Compound; Symmetry; System; Functional; Mg's acceptor level above the valence-band top [eV]; Defect's deepest level, from the nearer band edge [eV]
Ba2BiAlS5; Pnma; Mg on Al's site; r2SCAN+rVV10, against HSE06's band edges; 0.72; 0.72